Q: What does r2SCAN+U give for LiPuO3 (Pnma)?
A: The d_NN(Li–O) is 1.95 angstrom and the d_NN(Pu–O) is 2.07 angstrom.

Task: estimate the r2SCAN result for Ti3Zn4 (P63/m).
Answer: d_NN(Ti–Zn) 2.72 angstrom

Task: estimate the r2SCAN result for La3Pt4Si4 (No. 71).
Answer: shortest Si–Si distance 2.42 angstrom, d_NN(Pt–Si) 2.43 angstrom, d_NN(La–Si) 3.20 angstrom and d_NN(La–Pt) 3.23 angstrom

Q: What does r2SCAN+rVV10 give for Hg5I2 (No. 12)?
A: The shortest Hg–Hg distance is 2.64 angstrom and the d_NN(Hg–I) is 2.76 angstrom.

Q: What does r2SCAN give for La2Cu3 (No. 64)?
A: The shortest Cu–Cu distance is 2.53 angstrom and the d_NN(La–Cu) is 3.05 angstrom.

Task: estimate the r2SCAN result for La2MgHf (No. 123).
Answer: d_NN(La–Hf) 3.43 angstrom and shortest Mg–Mg distance 3.44 angstrom

Task: estimate the r2SCAN result for Pt2AgSn (No. 225).
Answer: d_NN(Pt–Ag) 2.80 angstrom and d_NN(Pt–Sn) 2.80 angstrom

Task: estimate the r2SCAN result for YMg2Co9 (R-3m).
Answer: shortest Co–Co distance 2.40 angstrom, d_NN(Mg–Co) 2.80 angstrom and d_NN(Y–Co) 2.83 angstrom

Task: estimate the r2SCAN result for Mg2Pd2Ga (No. 71).
Answer: d_NN(Pd–Ga) 2.48 angstrom and d_NN(Mg–Pd) 2.76 angstrom

Q: What does r2SCAN+rVV10 give for palladium difluoride (No. 14)?
A: The d_NN(Pd–F) is 1.98 angstrom.

Task: estimate the r2SCAN+rVV10 result for Ba2Bi3 (No. 71).
Answer: shortest Bi–Bi distance 3.23 angstrom and d_NN(Ba–Bi) 3.66 angstrom

Q: What does r2SCAN+rVV10 give for Cs3SI (No. 62)?
A: The d_NN(Cs–S) is 3.26 angstrom and the d_NN(Cs–I) is 3.80 angstrom.

Q: What does r2SCAN give for Mn6CN2 (P-31m)?
A: The d_NN(Mn–C) is 2.02 angstrom and the d_NN(Mn–N) is 2.02 angstrom.

Task: estimate the r2SCAN result for Li2SrCeF8 (No. 82).
Answer: d_NN(Li–F) 1.89 angstrom, d_NN(Ce–F) 2.25 angstrom and d_NN(Sr–F) 2.45 angstrom

Q: What does r2SCAN give for Ti4NiAl11 (P4mm)?
A: The d_NN(Ti–Al) is 2.64 angstrom, the d_NN(Ni–Al) is 2.68 angstrom and the shortest Al–Al distance is 2.74 angstrom.

Q: What does r2SCAN+rVV10 give for K3Pm3NpS8 (No. 166)?
A: The d_NN(Np–S) is 2.72 angstrom, the d_NN(Pm–S) is 2.82 angstrom and the d_NN(K–S) is 3.20 angstrom.

Q: What does r2SCAN+rVV10 give for C32H30N6O6V2 (No. 2)?
A: The d_NN(H–C) is 1.08 angstrom, the d_NN(C–O) is 1.33 angstrom, the d_NN(N–C) is 1.33 angstrom, the shortest C–C distance is 1.38 angstrom and the d_NN(V–O) is 1.63 angstrom.

Task: estimate the r2SCAN result for TlAg2MnS4 (No. 121).
Answer: d_NN(Mn–S) 2.15 angstrom, d_NN(Ag–S) 2.53 angstrom and d_NN(Tl–S) 2.98 angstrom

Task: estimate the r2SCAN+rVV10 result for ordered SBr0.5Cl0.5 (No. 1).
Answer: shortest S–S distance 1.93 angstrom, d_NN(S–Cl) 2.09 angstrom and d_NN(S–Br) 2.26 angstrom

Q: What does r2SCAN give for LaNdS2F2 (No. 99)?
A: The d_NN(Nd–F) is 2.54 angstrom, the d_NN(La–F) is 2.57 angstrom and the d_NN(Nd–S) is 2.91 angstrom.

Task: estimate the r2SCAN result for PaGeS4 (No. 141).
Answer: d_NN(Ge–S) 2.28 angstrom and d_NN(Pa–S) 2.75 angstrom

Q: What does r2SCAN give for Ti10NiSnSb4 (No. 97)?
A: The d_NN(Ni–Sn) is 2.61 angstrom, the shortest Ti–Ti distance is 2.61 angstrom, the d_NN(Ti–Ni) is 2.74 angstrom and the d_NN(Ti–Sb) is 2.75 angstrom.

Q: What does r2SCAN give for NbNi5Zn4 (No. 123)?
A: The d_NN(Ni–Zn) is 2.48 angstrom and the d_NN(Nb–Ni) is 2.69 angstrom.

Q: What does r2SCAN give for FeRh5Al4 (No. 123)?
A: The d_NN(Rh–Al) is 2.56 angstrom and the d_NN(Fe–Rh) is 2.60 angstrom.

Task: estimate the r2SCAN+rVV10 result for RbAgAl2I8 (No. 147).
Answer: d_NN(Al–I) 2.54 angstrom, d_NN(Ag–I) 3.02 angstrom and d_NN(Rb–I) 4.14 angstrom

Task: estimate the r2SCAN result for Pd4Ga3 (No. 148).
Answer: d_NN(Pd–Ga) 2.55 angstrom and shortest Pd–Pd distance 2.68 angstrom

Task: estimate the r2SCAN result for Zr5FeAu2 (No. 55).
Answer: d_NN(Zr–Fe) 2.33 angstrom and d_NN(Zr–Au) 2.79 angstrom

Q: What does r2SCAN+rVV10 give for PaI2Br (No. 44)?
A: The d_NN(Pa–Br) is 2.92 angstrom and the d_NN(Pa–I) is 3.13 angstrom.

Task: estimate the r2SCAN result for Y2Au3Ga5 (No. 115).
Answer: d_NN(Au–Ga) 2.46 angstrom, shortest Ga–Ga distance 2.59 angstrom and d_NN(Y–Ga) 3.17 angstrom

Q: What does r2SCAN give for Y12Fe6Sb (No. 204)?
A: The shortest Fe–Fe distance is 2.17 angstrom, the d_NN(Y–Fe) is 2.76 angstrom and the d_NN(Y–Sb) is 3.51 angstrom.

Task: estimate the r2SCAN+rVV10 result for Ba2CaIr (No. 71).
Answer: d_NN(Ca–Ir) 2.84 angstrom and d_NN(Ba–Ir) 3.00 angstrom

Task: estimate the r2SCAN result for Y6SiAs2S3 (No. 12).
Answer: d_NN(Y–Si) 2.80 angstrom, d_NN(Y–As) 2.84 angstrom and d_NN(Y–S) 2.84 angstrom